Crystal  System  Theory  Remark  Fraction of sites for which q = +1 is the stable charge state [%]
interstitial H in amorphous In-Si oxide (In:Si = 5:1)  16 sampled sites that can trap electrons, Fermi level at the conduction band minimum  HSE06 (relaxed in HSE06)  a learned potential made the glass; not checked against measurements  100
hydrogen interstitial (H_i) in amorphous In-Ge oxide with In:Ge = 5:1  18 sampled sites that can trap electrons, Fermi level at the conduction band minimum  DD-PBE0  a learned potential made the glass; not checked against measurements  100